When the ligand transfer F* + Al(CH3)3 → CH3* + AlF(CH3)2, which hands CH3 to a top Hf atom (originally bonded to 6 F) on amorphous HfOF2 (1.39 nm² surface cell) is calculated with r²SCAN+rVV10 (remark: one site of one small amorphous model), the r(C-Hf) at the TS, bond formed is 2.28 Å, the r(Al-F) at the TS, bond formed is 1.78 Å, the r(Al-C) at the TS, bond broken is 2.35 Å, the r(F-Hf) at the TS, bond broken is 2.10 Å and the lower bound on the imaginary-mode wavenumber of the transition state is 31 cm^-1.